Simulation summary

At the ωB97M-V/SMD//B3LYP-D4 level, the first transition state in the aqueous cleavage of the Si-N bond of Si(NH2)2(OH)-NHSiH3 (a cluster model of silicon nitride) by H2O2 (keeping its O-O bond) (3 further explicit waters, etchant at 1 mol/L, associative path; at this point: Si-O forms) shows a Wiberg bond index of the Si–N bond to the leaving group of 0.74, an IAO net charge q(Si) of the central atom of 1.79 e, a q_IAO(leaving N) of -1.20 e and a bond order (Wiberg) of the nascent Si–O bond of 0.18. According to ωB97M-V/SMD//B3LYP-D4, the first intermediate (IM1) in the aqueous reaction of the HF2⁻ ion with Si(NHSiH3)F2-NHSiH3 (silicon nitride cluster model, Si-N cleavage) (3 further explicit waters, etchant at 1 mol/L, associative path; at this point: adduct) has a Wiberg bond index of the Si–N bond to the leaving group of 0.71, an IAO net charge q(Si) of the central atom of 1.89 e and a q_IAO(leaving N) of -1.17 e. According to ωB97M-V/SMD//B3LYP-D4, the third intermediate in the aqueous cleavage of the Si-N bond of Si(NH2)2F-NHSiH3 (a cluster model of silicon nitride) by water (helped by H2SO4) (3 further explicit waters, etchant at 1 mol/L, its parts already together, associative path; at this point: adduct) has a Wiberg bond index of the Si–N bond to the leaving group of 0.70, an IAO net charge q(Si) of the central atom of 1.79 e and a q_IAO(leaving N) of -1.19 e. At the ωB97M-V/SMD//B3LYP-D4 level, the first intermediate in the aqueous cleavage of the Si-N bond of Si(OH)3-NHSiH3 (a cluster model of silicon nitride) by HF2⁻ with NH4⁺ (3 further explicit waters, etchant at 1 mol/L, its parts already together, associative path; at this point: adduct) shows a Wiberg bond index of the Si–N bond to the leaving group of 0.76, an IAO net charge q(Si) of the central atom of 1.85 e, a q_IAO(leaving N) of -1.19 e and a WBI(Si–F, new bond) of 0.43. At the ωB97M-V/SMD//B3LYP-D4 level, the first intermediate in the aqueous cleavage of the Si-N bond of Si(OH)3-N(SiH3)2 (a cluster model of silicon nitride) by two HF (3 further explicit waters, etchant at 1 mol/L, its parts already together, associative path; at this point: adduct) shows a Wiberg bond index of the Si–N bond to the leaving group of 0.70, an IAO net charge q(Si) of the central atom of 1.88 e, a q_IAO(leaving N) of -1.33 e and a WBI(Si–F, new bond) of 0.47. At the ωB97M-V/SMD//B3LYP-D4 level, the third transition state in the aqueous cleavage of the Si-N bond of Si(NHSiH3)2F-NHSiH3 (a cluster model of silicon nitride) by water (helped by NH4⁺) (3 further explicit waters, etchant at 1 mol/L, associative path; at this point: 2 H transfers) shows a Wiberg bond index of the Si–N bond to the leaving group of 0.80, an IAO net charge q(Si) of the central atom of 1.79 e and a q_IAO(leaving N) of -1.17 e. At the ωB97M-V/SMD//B3LYP-D4 level, the third intermediate in the aqueous cleavage of the Si-N bond of SiF3-N(SiH3)2 (a cluster model of silicon nitride) by HF with H3PO4 (3 further explicit waters, etchant at 1 mol/L, its parts already together, associative path; at this point: adduct) shows a Wiberg bond index of the Si–N bond to the leaving group of 0.43, an IAO net charge q(Si) of the central atom of 1.96 e, a q_IAO(leaving N) of -1.09 e and a WBI(Si–O, new bond) of 0.45. At the ωB97M-V/SMD//B3LYP-D4 level, the second intermediate in the aqueous cleavage of the Si-N bond of Si(NH2)3-N(CH3)SiH3 (a cluster model of SiCN) by F⁻ (3 further explicit waters, etchant at 1 mol/L, associative path; at this point: adduct) shows a Wiberg bond index of the Si–N bond to the leaving group of 0.38, an IAO net charge q(Si) of the central atom of 1.75 e, a q_IAO(leaving N) of -0.81 e and a WBI(Si–F, new bond) of 0.47. According to ωB97M-V/SMD//B3LYP-D4, the fourth intermediate in the aqueous cleavage of the Si-N bond of Si(NH2)2(OH)-NHSiH3 (a cluster model of silicon nitride) by water (3 further explicit waters, in pure water, associative path; at this point: adduct) has a Wiberg bond index of the Si–N bond to the leaving group of 0.36, an IAO net charge q(Si) of the central atom of 1.75 e and a q_IAO(leaving N) of -0.93 e. According to ωB97M-V/SMD//B3LYP-D4, the first transition state in the aqueous cleavage of the Si-N bond of Si(NH2)2F-NH2 (a cluster model of silicon nitride) by acid hydrolysis with H3O⁺ (3 further explicit waters, etchant at 1 mol/L, associative path; at this point: Si-O forms) has a Wiberg bond index of the Si–N bond to the leaving group of 0.83, an IAO net charge q(Si) of the central atom of 1.90 e, a q_IAO(leaving N) of -1.02 e and a bond order (Wiberg) of the nascent Si–O bond of 0.05. At the ωB97M-V/SMD//B3LYP-D4 level, the third transition state in the aqueous cleavage of the Si-N bond of SiCl(OH)2-NHSiH3 (a cluster model of nitride with leftover Cl) by acid hydrolysis with H3O⁺ (3 further explicit waters, etchant at 1 mol/L, associative path; at this point: Si-N breaks) shows a Wiberg bond index of the Si–N bond to the leaving group of 0.13, an IAO net charge q(Si) of the central atom of 1.77 e and a q_IAO(leaving N) of -0.99 e. According to ωB97M-V/SMD//B3LYP-D4, the third transition state for Si–N bond cleavage by aqueous NH2O⁻ in the silicon nitride cluster model SiF3-NHSiH3 (3 further explicit waters, etchant at 1 mol/L, associative path; at this point: Si-O forms) has a Wiberg bond index of the Si–N bond to the leaving group of 0.68, an IAO net charge q(Si) of the central atom of 1.91 e, a q_IAO(leaving N) of -1.20 e and a bond order (Wiberg) of the nascent Si–O bond of 0.18. At the ωB97M-V/SMD//B3LYP-D4 level, the third intermediate in the aqueous cleavage of the Si-N bond of Si(NH2)F2-NH2 (a cluster model of silicon nitride) by HF with H3O⁺ (3 further explicit waters, etchant at 1 mol/L, its parts already together, associative path; at this point: adduct) shows a Wiberg bond index of the Si–N bond to the leaving group of 0.53, an IAO net charge q(Si) of the central atom of 2.03 e and a q_IAO(leaving N) of -0.78 e. At the ωB97M-V/SMD//B3LYP-D4 level, the second transition state for cleavage of the Si-N bond in the silicon nitride cluster model Si(NHSiH3)(NH2)2-NHSiH3 by aqueous OH⁻ (3 further explicit waters, etchant at 1 mol/L, associative path; at this point: H transfer) shows a Wiberg bond index of the Si–N bond to the leaving group of 0.43, an IAO net charge q(Si) of the central atom of 1.70 e and a q_IAO(leaving N) of -1.04 e. According to ωB97M-V/SMD//B3LYP-D4, the third intermediate in the aqueous cleavage of the Si-N bond of Si(NH2)2(OH)-NHSiH3 (a cluster model of silicon nitride) by water (helped by NH4⁺) (3 further explicit waters, etchant at 1 mol/L, associative path; at this point: adduct) has a Wiberg bond index of the Si–N bond to the leaving group of 0.37, an IAO net charge q(Si) of the central atom of 1.76 e and a q_IAO(leaving N) of -0.93 e. According to ωB97M-V/SMD//B3LYP-D4, the third transition state in the aqueous cleavage of the Si-N bond of Si(NHSiH3)2F-NHSiH3 (a cluster model of silicon nitride) by HF with H3PO4 (3 further explicit waters, etchant at 1 mol/L, its parts already together, associative path; at this point: Si-O forms) has a Wiberg bond index of the Si–N bond to the leaving group of 0.55, an IAO net charge q(Si) of the central atom of 1.86 e, a q_IAO(leaving N) of -0.93 e and a bond order (Wiberg) of the nascent Si–O bond of 0.08. At the ωB97M-V/SMD//B3LYP-D4 level, the third transition state in the aqueous cleavage of the Si-N bond of Si(NH2)2-NH in the ring Si(NH2)2NH(SiH2NH)2 (a cluster model of silicon nitride) by acid hydrolysis with H3O⁺ (3 further explicit waters, etchant at 1 mol/L, associative path; at this point: 2 H transfers) shows a Wiberg bond index of the Si–N bond to the leaving group of 0.62, an IAO net charge q(Si) of the central atom of 1.73 e and a q_IAO(leaving N) of -1.20 e. According to ωB97M-V/SMD//B3LYP-D4, the first transition state in the aqueous cleavage of the Si-N bond of Si(NH2)3-NHCH3 (a cluster model of SiCN) by OH⁻ (3 further explicit waters, etchant at 1 mol/L, associative path; at this point: Si-O forms) has a Wiberg bond index of the Si–N bond to the leaving group of 0.69, an IAO net charge q(Si) of the central atom of 1.70 e, a q_IAO(leaving N) of -0.84 e and a bond order (Wiberg) of the nascent Si–O bond of 0.17. At the ωB97M-V/SMD//B3LYP-D4 level, the first intermediate in the aqueous cleavage of the Si-N bond of SiF3-NHSiH3 (a cluster model of silicon nitride) by HCl (3 further explicit waters, etchant at 1 mol/L, its parts already together, associative path; at this point: adduct) shows a Wiberg bond index of the Si–N bond to the leaving group of 0.76, an IAO net charge q(Si) of the central atom of 1.99 e, a q_IAO(leaving N) of -1.18 e and a WBI(Si–O, new bond) of 0.38. At the ωB97M-V/SMD//B3LYP-D4 level, the third intermediate in the aqueous cleavage of the Si-N bond of Si(OH)3-NH2 (a cluster model of silicon nitride) by water (6 further explicit waters, in pure water, associative path; at this point: adduct) shows a Wiberg bond index of the Si–N bond to the leaving group of 0.41, an IAO net charge q(Si) of the central atom of 1.86 e and a q_IAO(leaving N) of -0.76 e. At the ωB97M-V/SMD//B3LYP-D4 level, the second transition state in the aqueous cleavage of the Si-N bond of Si(NH2)(OH)2-N(SiH3)2 (a cluster model of silicon nitride) by acid hydrolysis with H3O⁺ (3 further explicit waters, etchant at 1 mol/L, associative path; at this point: H transfer) shows a Wiberg bond index of the Si–N bond to the leaving group of 0.69, an IAO net charge q(Si) of the central atom of 1.81 e and a q_IAO(leaving N) of -1.34 e. According to ωB97M-V/SMD//B3LYP-D4, the second transition state in the aqueous cleavage of the Si-N bond of Si(NH2)3-N(SiH3)2 (a cluster model of silicon nitride) by HF with HCl (3 further explicit waters, etchant at 1 mol/L, its parts already together, associative path; at this point: 2 H transfers) has a Wiberg bond index of the Si–N bond to the leaving group of 0.72, an IAO net charge q(Si) of the central atom of 1.71 e and a q_IAO(leaving N) of -1.33 e. At the ωB97M-V/SMD//B3LYP-D4 level, the second transition state for cleavage of the Si-N bond in the silicon nitride cluster model Si(NH2)2F-NHSiH3 by aqueous HF2⁻ (3 further explicit waters, etchant at 1 mol/L, associative path; at this point: Si-F forms) shows a Wiberg bond index of the Si–N bond to the leaving group of 0.69, an IAO net charge q(Si) of the central atom of 1.84 e, a q_IAO(leaving N) of -1.20 e and a bond order (Wiberg) of the nascent Si–F bond of 0.17. At the ωB97M-V/SMD//B3LYP-D4 level, the third transition state in the aqueous cleavage of the Si-N bond of Si(OH)3-NHCH3 (a cluster model of SiCN) by OH⁻ (3 further explicit waters, etchant at 1 mol/L, associative path; at this point: H transfer) shows a Wiberg bond index of the Si–N bond to the leaving group of 0.35, an IAO net charge q(Si) of the central atom of 1.83 e and a q_IAO(leaving N) of -0.61 e. At the ωB97M-V/SMD//B3LYP-D4 level, the first intermediate on the aqueous Si–N cleavage pathway for HF-assisted water attack on the silicon nitride cluster Si(NH2)2F-NHSiH3 (3 further explicit waters, etchant at 1 mol/L, associative path; at this point: adduct) shows a Wiberg bond index of the Si–N bond to the leaving group of 0.78, an IAO net charge q(Si) of the central atom of 1.81 e, a q_IAO(leaving N) of -1.18 e and a WBI(Si–O, new bond) of 0.44. At the ωB97M-V/SMD//B3LYP-D4 level, the second intermediate that forms as H3PO4 cleaves the Si–N bond of an aqueous Si(NH2)3-NHSiH3 cluster representing silicon nitride (3 further explicit waters, etchant at 1 mol/L, associative path; at this point: adduct) shows a Wiberg bond index of the Si–N bond to the leaving group of 0.79, an IAO net charge q(Si) of the central atom of 1.74 e, a q_IAO(leaving N) of -1.18 e and a WBI(Si–O, new bond) of 0.64. At the ωB97M-V/SMD//B3LYP-D4 level, the fifth transition state in the aqueous cleavage of the Si-N bond of Si(NH2)2F-NHSiH3 (a cluster model of silicon nitride) by HF (3 further explicit waters, etchant at 1 mol/L, associative path; at this point: H transfer) shows a Wiberg bond index of the Si–N bond to the leaving group of 0.41, an IAO net charge q(Si) of the central atom of 1.85 e and a q_IAO(leaving N) of -0.94 e. According to ωB97M-V/SMD//B3LYP-D4, the third TS of aqueous Si–N bond scission by H3PO4 in Si(NH2)F2-NH2 (a molecular model of silicon nitride) (3 further explicit waters, etchant at 1 mol/L, associative path; at this point: H transfer) has a Wiberg bond index of the Si–N bond to the leaving group of 0.45, an IAO net charge q(Si) of the central atom of 1.96 e and a q_IAO(leaving N) of -0.78 e. According to ωB97M-V/SMD//B3LYP-D4, the first transition state in the aqueous cleavage of the Si-N bond of Si(OH)3-NH2 (a cluster model of silicon nitride) by OH⁻ with N(CH3)4⁺ (3 further explicit waters, etchant at 1 mol/L, its parts already together, associative path; at this point: Si-O forms) has a Wiberg bond index of the Si–N bond to the leaving group of 0.75, an IAO net charge q(Si) of the central atom of 1.86 e, a q_IAO(leaving N) of -1.02 e and a bond order (Wiberg) of the nascent Si–O bond of 0.18. According to ωB97M-V/SMD//B3LYP-D4, the first TS on the Si–N cleavage pathway for F⁻ attack on the SiCN model cluster Si(NH2)3-NHSi(CH3)3 in aqueous solution (3 further explicit waters, etchant at 1 mol/L, associative path; at this point: Si-F forms) has a Wiberg bond index of the Si–N bond to the leaving group of 0.78, an IAO net charge q(Si) of the central atom of 1.72 e, a q_IAO(leaving N) of -1.17 e and a bond order (Wiberg) of the nascent Si–F bond of 0.18. At the ωB97M-V/SMD//B3LYP-D4 level, the second transition state in the aqueous cleavage of the Si-N bond of Si(NH2)2F-NHSiH3 (a cluster model of silicon nitride) by OH⁻ (1 further explicit water, etchant at 1 mol/L, associative path; at this point: H transfer) shows a Wiberg bond index of the Si–N bond to the leaving group of 0.43, an IAO net charge q(Si) of the central atom of 1.79 e and a q_IAO(leaving N) of -1.04 e. At the ωB97M-V/SMD//B3LYP-D4 level, the second TS of Si-N bond scission by HF in aqueous solution (Si(NH2)3-N(SiH3)2 cluster model of silicon nitride) (3 further explicit waters, etchant at 1 mol/L, associative path; at this point: 2 H transfers) shows a Wiberg bond index of the Si–N bond to the leaving group of 0.72, an IAO net charge q(Si) of the central atom of 1.77 e and a q_IAO(leaving N) of -1.33 e.